formula	symmetry	case	method	remark	result
hydroxylated (001) face of monoclinic-phase HfO2 bearing 7.6 bridging OH groups per square nanometer	-	Hf atom (in C7H11HfN; bonded to N and 5 C, and to 3 O of the surface) of the adsorbed product of the step O-H* + O-Hf(C5H5)(NMe2)2* → (O)2Hf(C5H5)(NMe2)* + HNMe2 (earlier: HfCp(NMe2)3 binds at O-H and loses NMe2 as HNMe2), θ = 0.95 nm⁻²	r2SCAN ΔSCF on r2SCAN+rVV10 geometries	its lab check passed, but had no case like this; its calibration, in a metal, may not carry over; the product may have lower forms; less sure for a transition metal in a compound	binding energy Eb of the hafnium 4f7/2 level with respect to the vacuum level of the surface without adsorbates (calibrated to one measured line) 21.37 eV
cubic gallium(III) phosphide	-	Mg_Ga-S_P pair, charge 0, atom: Mg with 3 P at 2.45 Å and 1 S at 2.47 Å, part of the defect	PBEsol ΔSCF on r2SCAN geometries	such values missed their lab check, which had only other elements; one k-point can split like atoms by about 0.3 eV; the frozen core may make Mg's shifts 10 to 20% too large	Mg 2p binding energy minus that of magnesium substituting for gallium in charge state -1 0.74 eV
native O atom near the interface of SiO2 on Si(110)	-	1.0 Å into the amorphous SiO2 from interface 2, total charge +1, reaction: H in a bond of the channel → H on the interface's O	HISS	one path at one site in one model; may include a change elsewhere in the stack; not checked against measurements	ΔE‡ (forward) 1.76 eV; reverse barrier 1.89 eV; reaction energy -0.13 eV
hydroxylated α-Al2O3(0001) slab carrying 15.3 bridging OH groups per square nanometer of surface	-	N atom (in a molecule with no bond to the surface; bonded to 2 C) of intact adsorbed 1,2,4-triazole, θ = 0.73 nm⁻²	r2SCAN ΔSCF on r2SCAN+rVV10 geometries	-	binding energy Eb of the nitrogen 1s level with respect to the vacuum level of the surface without adsorbates (calibrated to one measured line) 403.64 eV
first transition state in the aqueous cleavage of the Si-O bond of Si(CH2Cl)(CH3)2-OSiH3 (a cluster model of a silylated oxide or low-k film) by F⁻	-	3 further explicit waters, etchant at 1 mol/L, associative path; at this point: Si-F forms	ωB97M-V/SMD//B3LYP-D4	-	Si–O(leaving group) Wiberg bond index 0.61; intrinsic atomic orbital partial charge on the central silicon atom 1.54 e; charge of the departing O atom in the intrinsic atomic orbital basis -1.01 e; bond order (Wiberg) of the nascent Si–F bond 0.12
Ru diffusion along the Cu(111)/β-Si3N4(0001) coincidence interface	-	9:1 supercell match, relative rotation 0°, with the strain (-0.3% and -0.3%) applied to Si3N4	r2SCAN	this method missed its lab check; an idealized interface	migration energy of the Ru–vacancy pair on Cu sites along [-101] 1.68 eV; migration energy of the Ru–vacancy pair on Cu sites along [1-21] 1.68 eV
hydroxylated α-cristobalite SiO2(101) (single silanols, 4.9 OH/nm²)	-	band of the S-H stretch of SH bonded to Hf (one mode per cell) at the reacting site after the step O-HfBr3* + H2S → O-HfBr2(SH)* + HBr (earlier: HfBr4 binds at O-H and loses Br as HBr), computational cell 1.6 nm² in area	HSE06-D3(BJ)	such values missed their lab check in r2SCAN+rVV10; the product may have lower forms	wave number (harmonic) 2705 1/cm
ZnInGaO4	R3m	Si on In's site, ordered model, charge +1, no free-carrier scattering, 1e20 defects/cm³	PBEsol (partly with r2SCAN force constants) + T-matrix and Boltzmann transport	the same calculation in r2SCAN missed its lab check on dopants that give free carriers; the defect's scattering is probably a little low; the real, disordered material conducts heat much less well	average phonon-defect relaxation rate 1/τ at 0.5 THz, force-constant change only 0.0066 ns⁻¹
GaN with Si3N4 films on its polar faces	-	N atom (bonded to 2 Si at 1.67 to 1.74 Å and 1 Ga at 1.97 Å; 2.7 Å from the defect's centre; 1.2 Å into the amorphous Si3N4 from the interface at the Ga face (0001) of GaN) at an N vacancy (charge +1; 3.4 Å into the amorphous Si3N4 from the interface at the Ga face (0001) of GaN) in a stack	r2SCAN ΔSCF on HSE06 geometries	atoms' shifts narrowly missed their lab check; one small model of the interface; includes this model's interface dipole	N 1s CLS vs. the mean BE in the defect-free GaN interior 0.43 eV
magnesium aluminum oxide	#227	cleavage along the (100) plane, spinel structure, O/Mg-terminated cut between atomic layers 0.90 Å apart	r2SCAN	on a k-mesh that may miss the band edges	calculated band-gap energy at an unrelaxed cleavage opening of 1.4 Å 2.41 eV; calculated band-gap energy at an unrelaxed cleavage opening of 1.9 Å 1.01 eV; calculated band-gap energy at an unrelaxed cleavage opening of 2.6 Å 0.00 eV; calculated band-gap energy at an unrelaxed cleavage opening of 3.6 Å 0.00 eV
scandium trialuminide	#221	L12 structure, tension along [100] at a constant pressure of 4 GPa, other stresses relaxed, stress and strain taken relative to the hydrostatic state	r2SCAN	past the first instability in r2SCAN	transverse strain along [010] at 15% tensile strain -2.3 %; transverse strain along [010] at 17.5% tensile strain -2.6 %; transverse strain along [010] at 20% tensile strain -2.9 %; transverse strain along [010] at 22.5% tensile strain -3.0 %; transverse strain along [010] at 25% tensile strain -3.3 %; transverse strain along [010] at 27.5% tensile strain -3.5 %
reaction NiCp(NO)* → Ni(NO)* + (Cp)* on Si-terminated NiSi2(111) precovered with 15.6 Si per nm²	-	slab area 1.15 × 10⁻¹⁴ cm² per cell	r2SCAN+rVV10//rev-vdW-DF2	the same calculation in rev-vdW-DF2 missed its lab check on clean surfaces' barriers; the surface itself rearranges; the clean surface was searched harder than the layer; only an estimate, as no saddle converged	ΔEa,app (covered − clean), with gas-phase reference states 1.08 eV
the aqueous cleavage of the Si-Br bond of Si(SiH3)3-Br (a cluster model of silicon after a halogen's etch) by HF2⁻	-	no further explicit waters, etchant at 1 mol/L, associative path	LC-ωPBE-D3(BJ)/SMD//B3LYP-D4	this method missed its lab check; no saddle was found, so a constrained structure stands in for it; with so few waters the separated reactants lie too high, so the etchant seems too reactive	ΔG‡(TS1) vs. separated reactants (Si–F formation + H transfer, 25 °C) 29.7 kJ/mol; Gibbs energy at 25 °C of the second transition state, where the silicon–bromine bond breaks, referenced to infinitely separated reactants -14.8 kJ/mol
vacancy-compensated Be-doped Pca2₁ Hf0.5Zr0.5O2, Be on 3.12% of cation sites and vacancies on 1.56% of O sites	-	(001) film with εxx = εyy = +2% in the film plane, one Zr16Hf15BeO63 SQS supercell, homogeneous reversal via space group Pbcm, O atoms traversing the cation planes	PBEsol	not checked against measurements	ferroelectric switching barrier 148.6 meV per formula unit; energy of the switched state relative to the initial state, with the dopant sites unchanged 0.4 meV per formula unit; c-axis spontaneous polarization, half the polarization change on switching 73.2 μC/cm²
Ni2Si	Pnma	Na on Ni's site, the lowest of the inequivalent sites, rich limits set by the pure elements or spontaneous vacancies, ignoring other compounds	RPBE on r2SCAN geometries	not checked against measurements	solution energy of Na under Ni-rich conditions, relative to bulk Na 2.62 eV; solution energy of Na under Si-rich conditions, relative to bulk Na 1.85 eV
antimony tritelluride	-	PKA on the Te sublattice, tetradymite-type (R-3m), 3-fold Sb coordination of the PKA, 140 atoms, 0 K, r2SCAN+rVV10 lattice constants, PKA direction [0.93 -1 0.07 -0.01] in four-index hexagonal notation, 36° from the nearest PKA→neighbour bond vector, passing 1.8 Å from the Sb atom 2.4 Å along its path, one run with E_PKA = 8.29 eV	r2SCAN molecular dynamics	-	PKA displacement magnitude Δr(t = 81.26 fs) 2.05 Å; PKA displacement magnitude Δr(t = 118.36 fs) 2.62 Å; PKA displacement magnitude Δr(t = 177.77 fs) 3.22 Å; PKA displacement magnitude Δr(t = 267.77 fs) 3.41 Å; PKA displacement magnitude Δr(t = 395.27 fs) 4.09 Å; PKA displacement magnitude Δr(t = 590.27 fs) 5.01 Å